Calculated properties

α-SiO₂ (cristobalite) (101) functionalized with 4.9 NH₂ groups per nm², etch step (*O)3SiF + HF(g) → (*O)2SiF2 + *OH (HF breaking the Si-O back bond), 1.63 nm² cell
functional: rev-vdW-DF2//r2SCAN+rVV10
remark: not checked against measurements; the surface is metastable, as it has a lower form
adsorption energy E_ads before reaction (negative = exothermic): -0.64 eV
reaction energy from separated reactants to product: 0.17 eV
relative energy of the product at the best site found (separated reactants as zero): -0.42 eV